[LDA] CaMg6La intermetallic (P-6m2) (remark: doubtful: it includes the strain energy of another functional's geometry): formation energy = -0.09 eV atom⁻¹
[SCAN] HfPtCu4 intermetallic (F-43m): formation energy = -0.46 eV atom⁻¹